DFT results

Calculations on S substituting for N (next to 4 Hf and 2 Zr) in Hf3Zr3C2N2 [P1] (1 in 6) with DFT (LDA) (remark: doubtful) yield a substitution energy of 1.6 eV. Calculations on the Cu_i^0 defect in aluminium arsenide (AlAs) [I-4m2, #119] (under +1.5% of biaxial strain in the (001) plane, 32-atom cell) with DFT (PBE) yield a maximum change in position of a host atom of 0.081 Å.